Calculated properties

Fe6InGaB (P-6) was studied in GGA-PBEsol, where its mixing energy relative to Fe6Ga2B and Fe6In2B in the P-62m structure equals 18.35 meV atom⁻¹, its VRH shear modulus G equals 58.07 GPa, its VRH-averaged elastic modulus E equals 154.8 GPa, its max. Γ phonon freq. (computed cell) equals 607.8 cm^-1, its VRH Poisson's ratio equals 0.333 and its longitudinal wave velocity of the polycrystalline aggregate equals 5.311 km/s.